Computed values

## La4C4SO3 (Cm)
DFT-PBEsol results
remark: doubtful
mean electron effective mass: 1.85 m_e